{"formula": "C_O-H complex near the a-Al₂O₃/a-InGa₃Zn₂O₈ interface", "case": "depth in a-InGa₃Zn₂O₈ = 1.0 Å, relative to interface 1", "xc": "HSE06 hybrid DFT", "remark": "one site in one model; one charge is only metastable; the glass itself may hold the carrier; the passivant doesn't stay bonded at the defect; includes a wider rearrangement of the stack; an unsure charge correction; its depth differs with its charge; this method missed its lab check", "transition level above valence band of amorphous InGa3Zn2O8 (+7/-1) [eV]": 2.89}
{"formula": "near-interfacial O_i defect in an a-HfO₂/a-InGa₃Zn₂O₈ stack", "case": "2.5 Å from interface 1 inside amorphous HfO₂, coordinated by 2 Hf + 1 O in the +2 charge state and by 3 Hf + 1 Zn in the -2 state", "xc": "HSE06 hybrid DFT", "remark": "one site in one model; a metastable level; the defect moves or rebonds away from this site; this method missed its lab check", "transition level above valence band of amorphous InGa3Zn2O8 (+1/0) [eV]": 1.10, "transition level below conduction band of amorphous InGa3Zn2O8 (+1/0) [eV]": 1.76, "transition level above valence band of amorphous HfO2 (+1/0) [eV]": 0.56, "transition level below conduction band of amorphous HfO2 (+1/0) [eV]": 5.00, "transition level above valence band of amorphous InGa3Zn2O8 (0/-1) [eV]": 2.83, "transition level below conduction band of amorphous InGa3Zn2O8 (0/-1) [eV]": 0.03}